DFT results

Within r2SCAN meta-GGA, BaZr2As2 (I4/mmm) is found to have a DOS near EF (about ±0.2 eV) of 0.705 states/eV per atom, a polarization-averaged intraband plasma energy of 3.719 eV, an intraband plasma frequency ωp (E ∥ ab) of 3.870 eV, a Drude ħω_p (c-axis component) of 3.396 eV, an orientation-averaged ρλ product of 16.30 10⁻¹⁶ Ω m² and a ρλ figure of merit for basal-plane transport of 14.99 10⁻¹⁶ Ω m².

hexagonal Sb2Te (#164) (biaxial ε∥ = +1.5%, (10-10) plane) was studied in vdW-DF-cx, where its DOS near EF (about ±0.2 eV) equals 0.082 states/eV per atom, its E_strain equals 2.684 meV per atom and its avg. in-plane stress (+ = tension) equals 0.850 GPa.